Computed values

polar o-phase (Pca21) HfO2 (011) film with 4 layers of metal ions and vacuum on both sides, polar axis c, with 1 × (F⁻ added on the positive face and O replaced by F on the negative face) per 37 Å² cell
functional: r²SCAN+rVV10
remark: not checked against measurements
percentage change from bulk in the separation of cation layers 1 and 2 (labelled from the positively polarised face): -24.0 %
percentage change from bulk in the separation of cation layers 2 and 3 (labelled from the positively polarised face): 14.8 %
percentage change from bulk in the separation of cation layers 3 and 4 (labelled from the positively polarised face): -12.9 %

t-Hf0.5Zr0.5O2 (110) slab in vacuum (P42/nmc, 6 cation layers), indexed on a 3.6 × 3.6 × 5.2 Å cell, Hf and Zr in alternate planes, with 2 × (O replaced by 2 F) on each face per 26 Å² cell
functional: r²SCAN+rVV10
remark: not checked against measurements; it may have no barrier to the lower form; only metastable
expansion (+) or contraction (−) of the 1–2 cation layer spacing relative to bulk (numbering starts at the outermost layer, both faces averaged): 5.5 %
expansion (+) or contraction (−) of the 2–3 cation layer spacing relative to bulk (numbering starts at the outermost layer, both faces averaged): -1.7 %
expansion (+) or contraction (−) of the 3–4 cation layer spacing relative to bulk (numbering starts at the outermost layer, both faces averaged): 0.4 %

a free-standing (112) film of 8 cation layers cut from tetragonal (P42/nmc) ZrO2, indexed on a 3.6 × 3.6 × 5.2 Å cell, with 1 × (O replaced by 2 Cl) on each face per 37 Å² cell
functional: r²SCAN+rVV10
remark: not checked against measurements; it may have no barrier to the lower form; only metastable
expansion (+) or contraction (−) of the 1–2 cation layer spacing relative to bulk (numbering starts at the outermost layer, both faces averaged): -10.9 %
expansion (+) or contraction (−) of the 2–3 cation layer spacing relative to bulk (numbering starts at the outermost layer, both faces averaged): 6.8 %
expansion (+) or contraction (−) of the 3–4 cation layer spacing relative to bulk (numbering starts at the outermost layer, both faces averaged): -1.9 %
expansion (+) or contraction (−) of the 4–5 cation layer spacing relative to bulk (numbering starts at the outermost layer, both faces averaged): 1.7 %